Computed values

K2LiSb (Cmcm), Co substituting for Li, 1 in 8 by r2SCAN+rVV10 -> net spin magnetisation per cell 2 μB, maximum local spin moment 1.959 μB
BaNpO<sub>8</sub>P<sub>2</sub> (#15), neutral O monovacancy (site 4 of 4), periodic cell with 48 atoms by HISS -> computed largest E<sub>g</sub> near the Fermi energy 3.606 eV, computed HOMO-LUMO gap 3.606 eV, net spin magnetisation per cell 12 μB, maximum local spin moment 2.664 μB